[PBEsol on HSE06 geometries] diamond cubic silicon, As-Zn pair (As_Si–Zn_Si), charge +1, spin 1, about C3v symmetry, nucleus: Si with 4 Si at 2.35 to 2.36 Å, 7.7 Å from the atom with the most spin, mean of 6 alike (remark: the ground state is unsure; probably depends on the cell's size; the isotropic part lacks core polarization): isotropic part of the ²⁹Si hyperfine tensor = -1.34 MHz, ²⁹Si anisotropic hyperfine parameter b (with A∥ = a + 2b) = -1.03 MHz
[r2SCAN on HSE06 geometries] 4H-silicon carbide (space group P63mc, hexagonal), vacancy-O pair (Va_Si–O_i), 4H polytype, charge +1, spin 1/2, on the hexagonal site of Si, about Cs symmetry, nucleus: Si with 4 C at 1.87 to 1.90 Å, 4.57 Å from the atom with the most spin, mean of 2 alike (remark: a lower, rearranged state exists; the isotropic part lacks core polarization): isotropic part of the ²⁹Si hyperfine tensor = -10.7 MHz, ²⁹Si anisotropic hyperfine parameter b (with A∥ = a + 2b) = -1.35 MHz
[r2SCAN on HSE06 geometries] β-Si3N4 (space group P63/m), P on Si's site next to a vacancy of N, charge +1, spin 1/2, on the N site with 3 Si at a mean 1.74 Å, about C1 symmetry, nucleus: Si with 3 N at 1.72 to 1.75 Å, 3.1 Å from the atom with the most spin (remark: this charge is never the stable one; the isotropic part lacks core polarization): isotropic part of the ²⁹Si hyperfine tensor = -139 MHz, ²⁹Si anisotropic hyperfine parameter b (with A∥ = a + 2b) = -13.5 MHz